Calculated properties

According to PBEsol, Fe₂Co (Fmmm, No. 69) (biaxially strained by +0.75% in the (010) plane) has a maximum distance from Co to its first-shell neighbors of 2.431 Å and a lattice strain perpendicular to the (010) planes of -0.562 %.

At the PBE level, TiVCo₂Si₂ (Pmc2₁, No. 26) (uniaxial strain ε = +2.4% along [001]) shows a maximum distance from Co to its first-shell neighbors of 2.864 Å and a ⟨ε⊥⟩ of -0.660 %.

According to PBEsol, CoB (Pnma, No. 62) (biaxially strained by -2.25% in the (001) plane) has a maximum distance from Co to its first-shell neighbors of 2.117 Å and a lattice strain perpendicular to the (001) planes of 2.018 %.

According to r2SCAN, Co₃Ni₂Si₁₀ (C2/m, No. 12) (uniaxial strain ε = -1% along [100]) has a maximum distance from Co to its first-shell neighbors of 2.319 Å and a ⟨ε⊥⟩ of 0.275 %.

According to PBEsol, CoNiSi2 (Pmm2) (-1% uniaxial strain along [001]) has a maximum distance from Co to its first-shell neighbors of 2.875 Å and a ⟨ε⊥⟩ of 0.300 %.

According to PBEsol, Fe₂CoNiB₄ (Pm, No. 6) (biaxially strained by -1% in the (100) plane) has a maximum distance from Co to its first-shell neighbors of 2.145 Å and a lattice strain perpendicular to the (100) planes of 0.891 %.

According to PBEsol, TaMoIr3Co3 (Amm2) (+0.75% biaxial strain in the (010) plane) has a maximum distance from Co to its first-shell neighbors of 2.835 Å and a lattice strain perpendicular to the (010) planes of -0.517 %.

According to PBE, KNaCo₄Se₄ (C2/m, No. 12) (biaxially strained by +1.5% in the (001) plane) has a maximum distance from Co to its first-shell neighbors of 2.366 Å and a lattice strain perpendicular to the (001) planes of -1.012 %.

According to LDA, CoNi₂Si₆ (Immm, No. 71) (biaxially strained by -1.5% in the (001) plane) has a maximum distance from Co to its first-shell neighbors of 2.280 Å and a lattice strain perpendicular to the (001) planes of 1.177 %.

According to r2SCAN, CoWP (Pnma, No. 62) has a maximum distance from Co to its first-shell neighbors of 2.319 Å.

At the PBEsol level, Fe₁₄CoNi (Cmmm, No. 65) (biaxially strained by +1% in the (001) plane) shows a maximum distance from Co to its first-shell neighbors of 2.449 Å and a lattice strain perpendicular to the (001) planes of -0.708 %.

According to PBE, CoMnAs2 (Pmn21) (at 16 GPa) has a maximum distance from Co to its first-shell neighbors of 2.811 Å and a dilatation ΔV/V of -8.947 %.